Crystal; Case; Theory; Remark; Result
C substituting Si at the Σ3 (111)[1-10] symmetric tilt GB in Fm3̄m fluorite NiSi2; one solute atom per 0.88 nm²; RPBE; not checked against measurements; minimum segregation energy over all sites, relative to a substitutional site in bulk NiSi2 (negative if bound) -0.18 eV
Cl substituting for Ni at the metastable form of the coincidence interface of Si-terminated NiSi2(111) with N-terminated TiN(111); substituting for Ni 1.4 Å from the interface plane, one solute atom per 0.88 nm², matched at 7:12 surface cells, rotated by 10.9°, TiN strained by -2.8% and -2.8%; r2SCAN; "not checked against measurements; an idealized interface, with no sites tried inside the TiN; the clean interface may be only metastable; the solute relaxes over 1 Å off that site"; E_seg relative to a substitutional site in bulk NiSi2 (negative if bound) -3.60 eV